At the HSE06-D3(BJ)//r²SCAN+rVV10 level, the reaction O-La(iPrCp)2* + H2O + H2O → O-La(iPrCp)(OH)* + iPrCpH + H2O (co-reactant's ligand exchange; following O-H* + La(iPrCp)3 → O-La(iPrCp)2* + iPrCpH; the grafted La is bonded to two O and two OH of the surface) on α-cristobalite SiO2(101) surface with 4.9 single silanol groups/nm² (1.63 nm² surface cell) (remark: r2SCAN+rVV10 missed its lab check on barriers; a higher saddle may lie on the way) shows an activation barrier (from the adsorbed state) of 1.55 eV, a transition-state energy (relative to the separated reactants) of -0.06 eV, a reverse barrier (from the adsorbed products) of 0.92 eV and an overall barrier (largest rise from any state to a later one, desorption included) of 2.10 eV.